Computed values

[MACE-MPA-0 (machine-learned potential)] ScY2InO6 (space group R3): K0 = 144 GPa
[DFT-PBEsol] WTi3Si4 (space group Pm), +0.5% uniaxial strain along [100]: density of electronic states g(E) within roughly 0.2 eV on either side of the Fermi level = 0.562 states/eV per atom, E(ε) − E(0) = 0.291 meV/atom, uniaxial tensile stress (negative in compression) = 1.417 GPa
[DFT-PBEsol] RuIrSi4 (space group R-3m), on the lattice of RuCoSi4: avg. NN distance rNN = 2.364 Å, average of the 8 shortest interatomic distances from the Ir site = 2.388 Å
[SevenNet-0 (machine-learned potential)] Pb3GeS4 (space group P4/mmm): C44 = 15.19 GPa, polycrystalline Poisson's ratio ν (Hill average) = 0.265, speed of sound (longitudinal, polycrystalline) = 3.520 km/s, S-wave velocity of the polycrystalline material = 1.989 km/s, Debye temperature (elastic) = 223.3 K
[DFT-PBEsol] HfO2 (space group P42/nmc): D_calc = 10.80 g/cm³, avg. NN distance rNN = 2.057 Å, length of lattice vector a = 3.552 Å, lattice parameter c = 5.131 Å, average of the 4 shortest interatomic distances from the Hf site = 2.057 Å [experiment: HfO2 (phase not stated): density 10.2 g/cm³]
[MACE-MPA-0 (machine-learned potential)] AlCu (space group P4/mmm), +0.75% biaxial strain in the (001) plane: lowest optical phonon frequency at Γ (imaginary shown as negative) = 193.7 1/cm
[DFT (LDA)] GaAl2P2As (space group P3m1): calculated band gap Eg = 1.08 eV
[MACE-MPA-0 (machine-learned potential)] Fe8Co7Ni (space group P4/mmm), at 3 GPa: volume = 11.5 Å³/atom
[DFT-PBE] vacancy-ordered double perovskite Cs2SnCl6 (space group Fm-3m): electron band mass = 0.67 mₑ
[DFT (LDA)] PtSiC (space group F-43m): volume = 13.2 Å³/atom
[DFT-PBEsol] Mg2SnBr6, two-dimensional structure: conduction band minimum below the vacuum level = 3.37 eV
[DFT (LDA)] BaSrGe2S6 (space group P-6m2): calculated band gap Eg = 0.00 eV